## VMo (space group Fd-3m), (001) surface, 10.6 Å film
DFT (r2SCAN) results
remark: doubtful
net magnetic moment μ: 0.41 μB per atom

## Ca6GaAl (space group I4/mmm), (100) surface, 7.9 Å film
HISS results
remark: doubtful
density of electronic states g(E) within roughly 0.2 eV on either side of the Fermi level: 0.706 states/eV per atom

## intermetallic MgAu₈Al₂ (space group No. 12)
DFT (PBEsol) results
volume: 16.6 Å³ per atom

## intermetallic Au₃InGaSn (space group No. 11), neutral V_{Sn}, periodic cell with 24 atoms
DFT (PBEsol) results
density of electronic states g(E) within roughly 0.4 eV on either side of the Fermi level: 0.335 states/eV per atom

## Si₇C (space group No. 8), B_{C} (site 1 of 2), 25% B substitution
DFT (PBEsol) results
density of electronic states g(E) within roughly 0.4 eV on either side of the Fermi level: 0.110 states/eV per atom

## gold indium germanide (Au₅InGe) (space group No. 123)
DFT (r2SCAN) results
lattice parameter a: 4.333 angstrom
length of lattice vector c: 7.007 angstrom

## MnFeSi2 (space group P4/mmm), neutral Mn-on-Fe antisite, 32-atom cell, from the pure elements
DFT (r2SCAN) results
remark: doubtful: the cells may be in different spin or electronic states, so their differences needn't come from the stated change
energy of formation: -0.15 eV

## Mg₂ZnS₂Se (space group No. 36), (110) surface, 18.0-Å-thick slab
SCAN+rVV10 results
CBM depth below vacuum: 3.29 eV

## intermetallic Mg₈ScPt₆ (space group No. 148), (101̄1) surface, 12.3-Å-thick slab
rVV10 results
density of electronic states g(E) within roughly 0.2 eV on either side of the Fermi level: 0.409 states/eV per atom

## PtN2 (space group Pa-3), Hf substituting for Pt, 1 in 8
DD-PBE0 results
calculated widest band gap in the vicinity of the Fermi level: 0.917 eV
calculated highest occupied to lowest unoccupied eigenvalue gap: 0.917 eV

## cadmium tin selenide (Cd₄SnSe₅) (space group No. 139), (100) surface, 6.0-Å-thick slab
r2SCAN+rVV10 results
surface energy σ: 0.79 J m⁻²

## SrFe₂PAs (space group No. 107), Sn_{As}, 1 out of 5
DFT (r2SCAN) results
substitution energy: 1.97 eV

## CrMn2Ni (space group P4/mmm)
DFT (r2SCAN) results
remark: doubtful
net magnetic moment μ: 1.25 μB per atom

## magnesium indium fluoride (MgInF₅) (space group No. 15), neutral In_{Mg}, periodic cell with 28 atoms
DFT (PBEsol) results
calculated widest band gap in the vicinity of the Fermi level: 3.970 eV
calculated highest occupied to lowest unoccupied eigenvalue gap: 0.000 eV

## thallium lead hafnium selenide (Tl₂PbHfSe₄) (space group No. 15), neutral Hfᵢ, pure-element reservoirs, 32-atom supercell
rev-vdW-DF2 results
remark: doubtful: it includes the strain energy of another functional's geometry
energy of formation: 2.41 eV

## intermetallic Sr₂Pt₃Zn₆ (space group No. 189), (101̄0) surface, 20.0-Å-thick slab
SG4 results
WF: 3.19 eV